DFT results

r²SCAN ΔSCF on r²SCAN+rVV10 geometries run on clean (0001) face of Al2O3 in the alpha phase, N atom (bonded to 2 C and Si, and to Al of the surface) of intact adsorbed SiH3(NiPr2), coverage 0.73 per nm² (remark: its lab check passed, but had no case like this; at best metastable, as a reacted form is lower) finished: N 1s BE (vs. E_vac of the adsorbate-free surface, one-point calibration to experiment) = 404.59 eV
r²SCAN ΔSCF on r²SCAN+rVV10 geometries run on α-quartz SiO2(0001) with a geminal silanol surface concentration of 9.7 × 10¹⁴ cm⁻², N atom (in C8H26N4Sn; bonded to H, 2 C and Sn) of reacted Sn(NMe2)4 (turned into C8H26N4Sn (with H2 from the slab, on O)), coverage 0.70 per nm² (remark: its lab check passed, but had no case like this; other products may be lower) finished: N 1s BE (vs. E_vac of the adsorbate-free surface, one-point calibration to experiment) = 406.27 eV
PBEsol ΔSCF on r²SCAN+rVV10 geometries run on bare TiN(100), N atom (bonded to N, and to Ti of the surface) of intact adsorbed N2, coverage 0.86 per nm² (remark: its lab check passed, but had no case like this) finished: EB(N 1s) (EF = 0, calibrated to one experimental line) = 400.20 eV, binding energy offset of the nitrogen 1s photoemission peak from the substrate's own peak = 2.76 eV
PBEsol ΔSCF on r²SCAN+rVV10 geometries run on am-HfO2 with a surface OH concentration of 6.7 per nm², N atom (bonded to 2 N, and to Hf of the surface) of intact adsorbed benzotriazole, coverage 0.84 per nm² (remark: its lab check passed, but had no case like this; one small patch, and a learned potential made the glass; less sure, as electrons probably drifted into a level that the hole pulls down) finished: N 1s BE (vs. E_vac of the adsorbate-free surface, one-point calibration to experiment) = 405.58 eV
PBEsol ΔSCF on r²SCAN+rVV10 geometries run on clean Si(100)-p(2×2) with buckled dimers, N atom (in C4H13N2Si; bonded to 2 C and Si, and to Si of the surface) of reacted SiH(NMe2)3 (split into C4H13N2Si (on Si) and C2H6N (on Si)), coverage 0.85 per nm² (remark: its lab check passed, but had no case like this; other products may be lower) finished: N 1s BE (vs. E_vac of the adsorbate-free surface, one-point calibration to experiment) = 405.23 eV
RPBE ΔSCF on r²SCAN+rVV10 geometries run on bare (110)-oriented molybdenum surface, N atom (in C6H18N3Ti; bonded to 2 C and Ti) of the adsorbed product of the step Ti(NMe2)4 → Ti(NMe2)3* + NMe2*, coverage 0.89 per nm² (remark: its lab check passed, but had no case like this; the product may have lower forms; the hole is probably overscreened in this small cell) finished: EB(N 1s) (EF = 0, calibrated to one experimental line) = 398.00 eV
r²SCAN ΔSCF on r²SCAN+rVV10 geometries run on amorphous Si3N4 with 4.3 NH2 and 4.3 NH per nm², surface N atom (bonded to 3 Si; 3.7 Å below the adsorbate-free surface's top heavy atom) beside intact adsorbed Hf(NMe2)4, coverage 0.86 per nm² (remark: its lab check passed, but had no case like this; one small patch, and a learned potential made the glass; the surface is metastable, as it has a lower form; a bond of the surface opens) finished: N 1s BE (vs. E_vac of the adsorbate-free surface, one-point calibration to experiment) = 401.22 eV, binding energy offset of the nitrogen 1s photoemission peak from the substrate's own peak = 0.20 eV, initial-state component of the N 1s binding energy shift with respect to the substrate line = 0.44 eV, N 1s core-level shift from the substrate line (final-state part only) = -0.24 eV
PBEsol ΔSCF on r²SCAN+rVV10 geometries run on Ru(0001) with 1 ML of H in fcc sites, N atom (bonded to 2 C and Hf; N-C 1.45 Å, N-Hf 2.05 Å; one of 2 alike) of intact adsorbed Hf(NMe2)4, coverage 0.99 per nm² (remark: its lab check passed, but had no case like this; partly dissociated, with a bond stretched by over 18%; a bond of the surface opens; the hole is probably overscreened in this small cell; a charge-transfer final state, so the main line may lie higher) finished: EB(N 1s) (EF = 0, calibrated to one experimental line) = 397.81 eV
r²SCAN ΔSCF on r²SCAN+rVV10 geometries run on bare AlN(10-10), N atom (in C2H6N; bonded to 2 C, and to Al of the surface) of reacted SiH(NMe2)3 (split into C4H13N2Si (on Al and N) and C2H6N (on Al)), coverage 1.08 per nm² (remark: its lab check passed, but had no case like this; other products may be lower) finished: N 1s BE (vs. E_vac of the adsorbate-free surface, one-point calibration to experiment) = 402.52 eV, binding energy offset of the nitrogen 1s photoemission peak from the substrate's own peak = 1.41 eV, initial-state component of the N 1s binding energy shift with respect to the substrate line = 0.76 eV, N 1s core-level shift from the substrate line (final-state part only) = 0.65 eV
RPBE ΔSCF on r²SCAN+rVV10 geometries run on gaseous trisilylamine (SiH3(NSi2H6)), N atom (bonded to 3 Si), isolated molecule finished: N 1s core ionization energy (vacuum-level reference, calibrated using one measured peak) = 403.80 eV, N 1s BE shift from N with 3 bonded H neighbors in NH3 vapor = -1.72 eV
PBEsol ΔSCF on r²SCAN+rVV10 geometries run on pristine RuAl (110) facet, N atom (bonded to 3 C and Al) of intact adsorbed AlH3(NMe3), coverage 1.00 per nm² (remark: its lab check passed, but had no case like this; partly dissociated, with a bond stretched by over 18%; the hole is probably overscreened in this small cell) finished: EB(N 1s) (EF = 0, calibrated to one experimental line) = 401.12 eV
RPBE ΔSCF on r²SCAN+rVV10 geometries run on pristine NiAl (110) facet, N atom (bonded to N and O, and to Ni of the surface) of intact adsorbed N2O, coverage 1.08 per nm² (remark: its lab check passed, but had no case like this; at best metastable, as a reacted form is lower) finished: EB(N 1s) (EF = 0, calibrated to one experimental line) = 399.52 eV
r²SCAN ΔSCF on r²SCAN+rVV10 geometries run on TaN(100) (cubic, clean, distorted), surface N atom (bonded to 4 Ta, and to Si of the adsorbate; 0.3 Å above the adsorbate-free surface's top heavy atom) beside intact adsorbed SiMe2(NMe2)2, coverage 0.65 per nm² (remark: its lab check passed, but had no case like this; the thin slab distorts; the surface is metastable, as it has a lower form; partly dissociated, with a bond stretched by over 18%; the slab is probably too thin, so it may be 0.4 eV off) finished: EB(N 1s) (EF = 0, calibrated to one experimental line) = 398.08 eV, binding energy offset of the nitrogen 1s photoemission peak from the substrate's own peak = -0.35 eV, initial-state component of the N 1s binding energy shift with respect to the substrate line = -0.68 eV, N 1s core-level shift from the substrate line (final-state part only) = 0.33 eV
PBEsol ΔSCF on HSE06 geometries run on Si(001)–Si4O5N2 interface, mean line of the regular N atoms inside the amorphous Si4O5N2 in a stack (remark: one small model of the interface) finished: EB(N 1s) relative to the Si VBM, calibrated with one experimental line = 398.19 eV
PBEsol ΔSCF on HSE06 geometries run on nitrided SiO2 on 4H-SiC(11-20), N atom (bonded to 3 Si at 1.73 to 1.88 Å; 1.9 Å from the defect's centre; 0.9 Å into the 4H-SiC from the interface) at a Si dangling bond (backed by two C and one N) (charge -1; 0.4 Å into the 4H-SiC from the interface) in a stack (remark: atoms' shifts narrowly missed their lab check; one small model of the interface) finished: nitrogen 1s photoelectron binding energy Eb below the 4H-SiC valence-band top, calibrated to one experimental reference line = 395.66 eV
r²SCAN ΔSCF on r²SCAN+rVV10 geometries run on O-covered Ir(111) (0.25 ML, fcc sites, 2×2), N atom (in C6H14NSi; bonded to 2 C and Si) of reacted SiH3(NiPr2) (split into C6H14NSi (on Ir and O), 2 × H (on Ir) and OH (with O from the slab, with no bond to the surface)), coverage 0.98 per nm² (remark: its lab check passed, but had no case like this; other products may be lower) finished: EB(N 1s) (EF = 0, calibrated to one experimental line) = 397.34 eV
PBEsol ΔSCF on r²SCAN+rVV10 geometries run on bare C54-phase TiSi2(001), N atom (in C12H29N3Ta; bonded to C and Ta) of reacted Ta(NtBu)(NEt2)3 (split into C12H29N3Ta (on Si and Ti) and C4H10N (on Si and Ti)), coverage 0.64 per nm² (remark: its lab check passed, but had no case like this; the thin slab distorts; the surface is metastable, as it has a lower form; other products may be lower) finished: EB(N 1s) (EF = 0, calibrated to one experimental line) = 396.83 eV
HSE06 ΔSCF on r²SCAN+rVV10 geometries run on GaN(0001) with 75% NH2 and 25% NH3 on the top-layer Ga sites, surface N atom (bonded to 3 H and Ga; donating 3 H bonds to N; level with the surface's top heavy atom; one of 3 alike) (remark: its lab check passed, but had no case like this; the slab has an unscreened polarization field) finished: N 1s core ionization energy (vacuum-level reference, calibrated using one measured peak) = 403.85 eV
HSE06 ΔSCF on r²SCAN+rVV10 geometries run on gaseous methylhydrazine (MeNHNH2), N atom (bonded to H, N and C), isolated molecule finished: N 1s core ionization energy (vacuum-level reference, calibrated using one measured peak) = 405.75 eV, N 1s BE shift from N with 3 bonded H neighbors in NH3 vapor = 0.23 eV
PBEsol ΔSCF on r²SCAN geometries run on TaN(001)/a-HfO2/TaN(001) stack with 4.8 extra O atoms per nm², mean line of the regular N atoms inside the electrode in a stack (remark: one small model of the interface; the stack has a lower, rebuilt form) finished: EB(N 1s) relative to EF, calibrated to one measured peak = 398.30 eV
RPBE ΔSCF on r²SCAN+rVV10 geometries run on bare (111)-oriented copper surface, N atom (in C4H13AlN; bonded to 3 C and Al) of reacted AlH3(NEtMe2) (split into C4H13AlN (on Cu) and H (on Cu)), coverage 1.14 per nm² (remark: its lab check passed, but had no case like this; other products may be lower; the hole is probably overscreened in this small cell) finished: EB(N 1s) (EF = 0, calibrated to one experimental line) = 401.25 eV
RPBE ΔSCF on r²SCAN+rVV10 geometries run on gaseous 1,2,4-triazole, N atom (bonded to H, C and N), isolated molecule finished: N 1s core ionization energy (vacuum-level reference, calibrated using one measured peak) = 407.52 eV, N 1s BE shift from N with 3 bonded H neighbors in NH3 vapor = 2.00 eV
HSE06 ΔSCF on r²SCAN+rVV10 geometries run on bare a-InGaZnO4, N atom (bonded to 2 H and C, and to Zn of the surface; donating an H bond to O) of intact adsorbed aniline, coverage 0.86 per nm² (remark: its lab check passed, but had no case like this; one small patch, and a learned potential made the glass) finished: N 1s BE (vs. E_vac of the adsorbate-free surface, one-point calibration to experiment) = 406.53 eV
r²SCAN ΔSCF on HSE06 geometries run on Si3N4 on polar GaN surfaces, mean line of the regular N atoms inside the amorphous Si3N4 in a stack (remark: one small model of the interface; includes this model's interface dipole) finished: nitrogen 1s core-electron binding energy (ref. GaN VBM, single-line experimental calibration) = 395.87 eV